First-principles data

We ran r²SCAN on Hf3Pd2In3 (P-62m) and found that its states at Fermi level with spin-orbit coupling is 0.56 per eV per atom.
When Hf3CBi (Cmcm) is calculated with r²SCAN, the states at Fermi level with spin-orbit coupling is 0.41 per eV per atom.
We ran r2SCAN+rVV10 on LaMgSnBi (Pmmm) and found that its states at Fermi level with spin-orbit coupling is 0.55 per eV per atom.
When Zr10GeBi6 (P-31m) is calculated with r²SCAN, the states at Fermi level with spin-orbit coupling is 0.49 per eV per atom.